Simulation summary

* MgO (magnesium monoxide) (space group Fm-3m), Ti<sub>Mg</sub>-H<sub>i</sub>, defect charge 0, point group C3v: RPBE at r2SCAN's lattice H-Ti bond distance at the defect site 1.617 Å